Computed values

DFT (r2SCAN) predicts that the point defect Si_Ge (site 2 of 2) in Ba1 Ca1 Ge2 Rh2 (space group P4mm, No. 99) (site fraction 1/8) has a mean density of states in a window of roughly ±0.4 eV centred on E_F of 0.481 states/eV per atom.